DFT results

The reaction N-AlEt2* + NH3 + NH3 → N-AlEt(NH2)* + C2H6 + NH3 (co-reactant's ligand exchange; following N-H* + AlEt3 → N-AlEt2* + C2H6; the grafted Al is bonded to one N and two NH2 of the surface) on β-phase Si$_{3}$N$_{4}$(0001) at coverages of 6.0 NH$_{2}$ nm⁻² and 6.0 NH nm⁻² (1.50 nm² supercell) was studied in transition-state theory on RPBE//r2SCAN+rVV10 (remark: r2SCAN+rVV10 missed its lab check on barriers; other bonds change too), where its log10 k for the surface reaction of the adsorbed reactant (k in s⁻¹, 100 °C) equals -3.5, its log10 k for the surface reaction of the adsorbed reactant (k in s⁻¹, 200 °C) equals -0.2, its log10 k for the surface reaction of the adsorbed reactant (k in s⁻¹, 300 °C) equals 2.0 and its log10 k for the surface reaction of the adsorbed reactant (k in s⁻¹, 400 °C) equals 3.5.